Calculated properties

According to vdW-DF, Ge7C (space group No. 8) has a density of states within about 0.4 eV of the Fermi energy of 0.112 states/eV per atom.